DFT results

Within PET-OMAD-S (machine-learned potential), AlSc$_2$YN$_4$ (#8) (Cm atomic arrangement with 46% mixed pairs) is found to have an energy relative to the Cm order with 54% unlike pairs of 24.46 meV/atom.